Crystal & System & Theory & Remark & Defect level (0/-1) above EV of silicon [eV] \\
\hline
trivalent silicon bonded to three other Si atoms near the Si(001)/SiO₂ interface (nitrided SiO₂) & 1.4 Å into the Si from interface 1 & HSE06 hybrid DFT & one site in one model; this method failed its lab check & 0.82 \\